{"formula": "PtW gate electrode on a-SiO2", "xc": "r2SCAN meta-GGA", "remark": "a learned potential made the glass", "Φ_m,eff [eV]": 4.70, "Φ_m,vac (separated metal slab) [eV]": 4.85, "ideal work of separation with unrelaxed surfaces [J m-2]": 0.647}
{"formula": "Ba3Zr on amorphous ZrO2", "xc": "r2SCAN meta-GGA", "remark": "a learned potential made the glass; this method failed a lab check: effective work function on HfO₂", "Φ_m,eff [eV]": 3.53}
{"formula": "CoRu gate electrode on a-HfO2", "xc": "r2SCAN meta-GGA", "remark": "a learned potential made the glass; this method failed a lab check: effective work function on HfO₂", "Φ_m,eff [eV]": 4.40}
{"formula": "NiZn on amorphous Al2O3", "xc": "r2SCAN meta-GGA", "remark": "a learned potential made the glass; this method failed a lab check: effective work function on HfO₂", "Φ_m,eff [eV]": 3.80}
{"formula": "Ba3Al gate electrode on a-HfO2", "xc": "r2SCAN meta-GGA", "remark": "a learned potential made the glass; this method failed a lab check: effective work function on HfO₂", "Φ_m,eff [eV]": 3.20}
{"formula": "IrRe on amorphous Al2O3", "xc": "r2SCAN meta-GGA", "remark": "a learned potential made the glass; this method failed a lab check: effective work function on HfO₂", "Φ_m,eff [eV]": 4.77}
{"formula": "Pb gate electrode on a-HfSiO4", "xc": "r2SCAN meta-GGA", "remark": "a learned potential made the glass; this method failed a lab check: effective work function on HfO₂", "Φ_m,eff [eV]": 4.22}
{"formula": "SbTi gate electrode on a-ZrO2", "xc": "r2SCAN meta-GGA", "remark": "a learned potential made the glass; this method failed a lab check: effective work function on HfO₂", "Φ_m,eff [eV]": 3.89}
{"formula": "Hf3Zr gate electrode on a-ZrO2", "xc": "r2SCAN meta-GGA", "remark": "a learned potential made the glass; this method failed a lab check: effective work function on HfO₂", "Φ_m,eff [eV]": 3.70}
{"formula": "Al3W on amorphous SiO2", "xc": "r2SCAN meta-GGA", "remark": "a learned potential made the glass", "Φ_m,eff [eV]": 4.00, "Φ_m,vac (separated metal slab) [eV]": 4.24, "ideal work of separation with unrelaxed surfaces [J m-2]": 0.612}
{"formula": "Ta3Si gate electrode on a-HfO2", "xc": "r2SCAN meta-GGA", "remark": "a learned potential made the glass; this method failed a lab check: effective work function on HfO₂", "Φ_m,eff [eV]": 3.81}
{"formula": "Mo3Nb on amorphous SiO2", "xc": "r2SCAN meta-GGA", "remark": "a learned potential made the glass", "Φ_m,eff [eV]": 4.08, "Φ_m,vac (separated metal slab) [eV]": 3.98, "ideal work of separation with unrelaxed surfaces [J m-2]": 1.98}
{"formula": "Al3Cd on amorphous HfO2", "xc": "r2SCAN meta-GGA", "remark": "a learned potential made the glass; this method failed a lab check: effective work function on HfO₂", "Φ_m,eff [eV]": 3.46}
{"formula": "Co3Sc gate electrode on a-SiO2", "xc": "r2SCAN meta-GGA", "remark": "a learned potential made the glass", "Φ_m,eff [eV]": 3.58, "Φ_m,vac (separated metal slab) [eV]": 3.09, "ideal work of separation with unrelaxed surfaces [J m-2]": 2.15}
{"formula": "Pd3Ca on amorphous HfO2", "xc": "r2SCAN meta-GGA", "remark": "a learned potential made the glass; this method failed a lab check: effective work function on HfO₂", "Φ_m,eff [eV]": 4.00}
{"formula": "AlTl gate electrode on a-Al2O3", "xc": "r2SCAN meta-GGA", "remark": "a learned potential made the glass; this method failed a lab check: effective work function on HfO₂", "Φ_m,eff [eV]": 3.63}
{"formula": "W3Lu gate electrode on a-ZrO2", "xc": "r2SCAN meta-GGA", "remark": "a learned potential made the glass; this method failed a lab check: effective work function on HfO₂", "Φ_m,eff [eV]": 3.59}